Computed values

- CH₄* → CH₃* + H* on the Si-terminated CoSi₂(111) surface: rev-vdW-DF2 (remark: the barrier may be too low, as DFT didn't follow the whole path) C-H distance in the transition state (breaking bond) 1.57 Å, magnitude of the transition state's imaginary frequency (rigid slab) 686 cm-1, net Bader charge on the adsorbate in the transition state -0.29 e, zero-point correction to the forward barrier -0.09 eV
- initially clean GaAs(110) with 6.7 adsorbed HF molecules per nm², simulation cell with a 1.35 nm² cross-section parallel to the surface: RPBE//r²SCAN+rVV10 (remark: r2SCAN+rVV10 missed its lab check on level shifts) shift of the vacuum level from the unmodified surface (against the potential deep in the slab) 1.55 eV
- VSi₂ (P6₂22, no. 180), (11-22) face, outer planes as cut: VSi2/VSi2/VSi/Si at depths of 0.0/0.3/0.6/0.7 Å: RPBE//rev-vdW-DF2 (remark: not checked against measurements) work function 4.43 eV [expt.: VSi2 (P6222): work function 3.2 eV (298 K)]
- gas-phase reaction SbCl2(OH) → SbCl2 + OH: a collision-limit estimate on ωB97M-V//PBE0-D3(BJ) (remark: not checked against measurements) log10 of an upper bound on the high-pressure rate constant in s⁻¹ (200 °C) -21.2, log10 of an upper bound on the high-pressure rate constant in s⁻¹ (300 °C) -14.4, log10 of an upper bound on the high-pressure rate constant in s⁻¹ (400 °C) -9.7
- the gas-phase dissociation Ti(NH2)2(NMe2)⁺ → Ti(NH2)2⁺ + NMe2: ωB97M-V//ωB97X-D3(BJ) (remark: not checked against measurements; unsure, as CCSD(T) disagrees) dissociation energy at 0 K 3.69 eV
- bare (-111) surface of monoclinic ZrO₂, surface Zr atom (bonded to 6 O, and to Cl of the adsorbate; 0.9 Å below the adsorbate-free surface's top heavy atom) beside the adsorbed product of the step MoO2Cl2 → MoO2Cl* + Cl*, coverage 0.75 × 10¹⁴ cm⁻²: r²SCAN ΔSCF on r²SCAN+rVV10 geometries (remark: its lab check passed, but had no case like this; the product may have lower forms; less sure for a transition metal in a compound) core-level Zr 3d5/2 binding-energy shift (relative to the substrate's own line) 0.39 eV, initial-state part of the Zr 3d5/2 shift (relative to the substrate's own line) 0.41 eV, final-state (screening) part of the Zr 3d5/2 shift (relative to the substrate's own line) -0.02 eV
- the gas-phase dissociative electron attachment e⁻ + AlCl(NMe3) → AlCl⁻ + NMe3: r²SCAN-D4//ωB97X-D3(BJ) (remark: not checked against measurements) thermochemical threshold energy at 0 K 0.34 eV
- clean (110) facet of Mo, reaction MoO2Cl2 → MoO2Cl* + Cl* at a full inhibitor layer of benzenethiol (bound by PhSH → C6H5* + S* + ½ H2; 2.0 per nm²), cell footprint 1.54 nm²: r²SCAN+rVV10 (remark: not checked against measurements; other bonds change too) reaction energy (from the separated reactants to the adsorbed products) -3.59 eV
- NO⁻ formation from Co(CO)₃(NO) by gas-phase DEA with loss of neutral Co(CO)₃: B2GP-PLYP-D3(BJ)//ωB97X-D3(BJ) (remark: not checked against measurements; spin-contaminated) thermochemical threshold energy at 0 K 1.79 eV
- amorphous InGaZnO_x (In/Ga/Zn molar ratio 4/2/3), In atom (with a share of the trapped electrons; neighbours O at 2.13, 2.13, 2.22 and 2.31 Å; nearest metal Ga at 2.57 Å; 3.84 Å from the defect) at interstitial H (charge -1; as a hydroxyl; nearest metals Zn at 2.4 Å, Zn at 2.6 Å, Ga at 2.7 Å, In at 2.8 Å and In at 2.8 Å): r2SCAN (remark: not checked against measurements; a learned potential made the glass; metals trap two of the electrons, and in HSE06 such forms are almost never as stable as charge +1; without the cell's charged background, about 0.2 eV higher per unit of positive charge; with the core hole its sign may differ) initial-state In 1s binding-energy shift (relative to its element's mean in the defect-free film) 0.12 eV, initial-state In 1s binding-energy shift (relative to the same atom without the defect) 0.00 eV
- bixbyite In2O3 (Ia-3), Al on In's site, charge +1, spin 1/2, on the In site with 6 O at a mean 2.19 Å, about C2 symmetry, nucleus: O with 1 Al at 1.93 Å and 2 In at 2.33 to 2.34 Å, with the most spin, mean of 2 alike: r²SCAN on HSE06 geometries quadrupole coupling eQVzz/h of ¹⁷O -6.61 MHz, net spin on the atom (in its Voronoi cell) 0.448 electrons
- TiI₄* + H* → TiI₃* + HI* step on the (100) surface of TiN with mixed N/Ti termination: harmonic transition-state theory on r²SCAN+rVV10//rev-vdW-DF2 (remark: the same calculation in rev-vdW-DF2 missed its lab check on barriers; a lower path, on which other bonds change too, may exist; DFT didn't follow the whole path) log10 of the backward rate constant in s⁻¹ (300 °C, per site at unit coverages) 8.7
- Al₃Nb (I4/mmm, no. 139), site-exchange disorder, tetragonal D022, degree of long-range order 0.75 on a scale from 0 for random to 1 for ordered: r²SCAN on PBEsol geometries rough share of the projected density of states at the Fermi level (on Al) 18 %, rough share of the projected density of states at the Fermi level (on Nb) 82 %
- N_O defect in a-In-Ga-Zn-O with a cation ratio of In:Ga:Zn = 5:1:3, O site, d(O–Zn) = 1.91, 1.98 Å and d(O–In) = 2.16, 2.23 Å in the defect-free cell, EF = E_CBM, chemical potentials from ½N₂ and ½O₂: r2SCAN (remark: a learned potential made the glass; not checked against measurements, and a related check on crystals missed; a single hole may be bound too weakly; one site in one model) formation energy (charge 0) 4.68 eV
- RhSi (Pnma), B migration by the interstitial mechanism, at the highest saddle for diffusion along [100], B next to 2 Rh and 2 Si: r2SCAN shortest B-Rh distance 1.94 Å, shortest B-Si distance 1.97 Å, distance of B from the nearest ideal Si site 1.58 Å, length of B's hop 2.37 Å
- intermediate in the aqueous oxidation of the Si-H bond of Si(OSiH3)3-H (a cluster model of silicon's native oxide) by HOCl, 3 further explicit waters, etchant at 1 mol/L, multistep oxidation; at this point: adduct: B3LYP-D4/C-PCM Si-H distance (bond to the leaving group) 1.484 Å
- atomic O adsorbed on amorphous HfO2 with 6.7 F per nm², coverage of 0.84 × 10¹⁴ cm⁻²: HSE06-D3//r²SCAN+rVV10 (remark: not checked against measurements; one small patch, and a learned potential made the glass; the surface is metastable, as it has a lower form; a bond of the surface opens) adsorption energy (negative if bound) -2.24 eV, adsorption energy (against half a free O2 molecule) 0.47 eV
- InCl₂(H₂O)-SbH₂ in an aqueous medium, initial state, bond at the dash not yet attacked: B3LYP-D4/C-PCM In-Sb distance (bond to the leaving group) 2.784 Å
- SrTiO₃-based perovskite alloy with 1 La on the Sr sublattice and 1 Al on the Ti sublattice per 4 formula units, lowest arrangement found, (111) film at +2% biaxial strain, space group P1, pseudocubic axes a ≤ b ≤ c: PBEsol (remark: not checked against measurements; functionals disagree on how polar it is; for one orientation of the dopants; the cell is polar, so this may be a frozen ferroelectric's response; omits the quantum motion that keeps real SrTiO3 non-polar; includes local shifts around the defects) ionic polarization from formal charges 8.4 μC/cm²
- gaseous MeCH=NH, name: ethanimine: ωB97M-V without VV10//ωB97X-D3(BJ) dipole moment 2.09 D, mean static electronic polarizability 5.29 Å³
- PtSe₂ (top)/HfS₂ (bottom) bilayer with antiparallel alignment and AbC BaC stacking, stacking order: bottom → top, anions: uppercase, in-plane lattices: strained to match: HSE06 on r²SCAN+rVV10 geometries (remark: not checked against measurements) theoretical band gap 1.00 eV
- cassiterite (SnO₂), O self-interstitial, net charge 0 e: r2SCAN (remark: such values missed their lab check) initial-state O 1s binding-energy shift from the perfect crystal (mean over 2 atoms 2.9 Å from the defect's centre, the lower in value of 2 sorts there) 0.08 eV, initial-state O 1s binding-energy shift from the perfect crystal (mean over 2 atoms 2.9 Å from the defect's centre, the higher in value of 2 sorts there) 0.12 eV, initial-state O 1s binding-energy shift from the perfect crystal (one atom 3.2 Å from the defect's centre) 0.11 eV, initial-state O 1s binding-energy shift from the perfect crystal (one atom 3.6 Å from the defect's centre) -0.15 eV, initial-state O 1s binding-energy shift from the perfect crystal (one atom 4.0 Å from the defect's centre) 0.15 eV, initial-state O 1s binding-energy shift from the perfect crystal (one atom 4.7 Å from the defect's centre) 0.16 eV
- IrCl* + H* -> Ir* + HCl* on iridium(111): r²SCAN+rVV10//rev-vdW-DF2 (remark: the same calculation in rev-vdW-DF2 missed its lab check; only an estimate, as no saddle converged) activation barrier from the separately adsorbed reactants 2.28 eV
- short-circuited W(110)/wurtzite Al₀.₇₅Sc₀.₂₅N(0001)/W(110) capacitor, 8-cation-plane alloy film, zigzag-chain minority-cation order, W (bcc) strained to match, abrupt contacts, single-domain state: RPBE on r²SCAN+rVV10 geometries (remark: not checked against measurements; the electrode is strained by up to 6.7%) out-of-plane electric field in the film (negative if it opposes the polarization) 4.9 MV/cm